r²SCAN predicts that an O atom (bonded to 2 In and 2 Ga; 3.41 Å from the defect) at an O vacancy (charge 0; the missing O was bonded to 4 In; nearest metals In at 1.7 Å, In at 1.9 Å, In at 2.3 Å, In at 2.4 Å and Ga at 3.5 Å) in amorphous indium-gallium oxide (2:1 In:Ga) (remark: not checked against measurements; a learned potential made the glass; it may ionize in a larger cell; with the core hole its sign may differ) has an initial-state ΔBE(O 1s) vs. the O mean in the defect-free film of 0.15 eV and a ΔEB(O 1s, initial state) with respect to the same site in the defect-free cell of 0.09 eV.

r²SCAN predicts that an O atom (bonded to 2 Ga and 1 Zn; 2.90 Å from the defect) at interstitial H (charge +1; as a hydroxyl; nearest metals Ga at 2.4 Å, Zn at 2.5 Å, Ga at 3.0 Å, Ga at 3.1 Å and Ga at 3.2 Å) in amorphous gallium-zinc oxide (5:1 Ga:Zn) (remark: not checked against measurements; a learned potential made the glass; without the cell's charged background, about 0.2 eV higher per unit of positive charge; with the core hole its sign may differ) has an initial-state ΔBE(O 1s) vs. the O mean in the defect-free film of -0.25 eV and a ΔEB(O 1s, initial state) with respect to the same site in the defect-free cell of 0.16 eV.

r²SCAN predicts that an O atom (bonded to 2 In and 1 Ga; to 2 In, 1 Ga and 1 Zn without the defect; 3.72 Å from the defect) at interstitial H (charge -1; as a hydroxyl; nearest metals In at 2.6 Å, Ga at 2.8 Å, In at 2.9 Å, Ga at 3.0 Å and In at 3.1 Å) in amorphous In-Ga-Zn-O (In:Ga:Zn = 2:3:1) (remark: not checked against measurements; a learned potential made the glass; metals trap two of the electrons, and in HSE06 such forms are almost never as stable as charge +1; includes a lasting rearrangement of the glass; without the cell's charged background, about 0.2 eV higher per unit of positive charge; with the core hole its sign may differ) has an initial-state ΔBE(O 1s) vs. the O mean in the defect-free film of 0.19 eV and a ΔEB(O 1s, initial state) with respect to the same site in the defect-free cell of 0.00 eV.

r²SCAN predicts that an O atom (bonded to 1 Ga and 2 Zn; 3.08 Å from the defect) at an O vacancy with one H 2.9 Å away (charge -1; as H on metal; the missing O was bonded to 3 In; the metals nearest to the vacant site are In at 1.9 Å, In at 1.9 Å, In at 2.0 Å, Zn at 2.9 Å and Ga at 3.5 Å) in a-InGaZnO4 obtained at a quenching rate of 3 K ps⁻¹ (remark: not checked against measurements; a learned potential made the glass; metals trap two of the electrons, and in HSE06 such forms are almost never as stable as charge +1; includes a lasting rearrangement of the glass; without the cell's charged background, about 0.2 eV higher per unit of positive charge; with the core hole its sign may differ) has an initial-state ΔBE(O 1s) vs. the O mean in the defect-free film of -0.20 eV and a ΔEB(O 1s, initial state) with respect to the same site in the defect-free cell of 0.10 eV.